We ran GFN1-xTB (tight binding) on ordered Si$_{0.25}$Ge$_{0.75}$C (space group Amm2) and found that its hole mass (harmonic mean over directions) is 0.712 m_e, its shear modulus (Hill average) is 94.40 GPa, its Young's modulus (Hill average) is 237.5 GPa, its energy of mixing from SiC and GeC in the P42/mnm structure is -55.81 meV/atom, its Poisson's ratio (Hill average) is 0.258 and its Vickers hardness (empirical estimate) is 14.25 GPa.